Computed values

compound, symmetry, theory, energy of formation [eV/atom]
Ag2CdSiSe2S2, C2, r²SCAN, -0.5